DFT results

Q: What does r²SCAN+D3(BJ) give for monoclinic C34H28N4 (C2/m) (at 3 GPa)?
A: The minimum optical phonon frequency ω_min at the Γ point (imaginary modes negative) is 24.26 1/cm.

Task: estimate the PET-OMat-S (machine-learned potential) result for Zr4NiGa (P4/mcc).
Answer: cell volume per atom 19.4 Å³ per atom

Q: What does r2SCAN meta-GGA give for tetragonal intermetallic Mg2ScHg (I4/mmm)?
A: The D_calc is 5.697 g/cc, the average nearest-neighbour interatomic distance is 2.994 Å, the a-axis length is 5.059 Å, the unit cell dimension c is 13.40 Å and the average distance from the Hg site to its 8 nearest neighbors is 2.984 Å.

Q: What does DFT-LDA give for FeRhPt4 (Amm2) (remark: doubtful: it includes the strain energy of another functional's geometry)?
A: The formation energy is 0.00 eV/atom.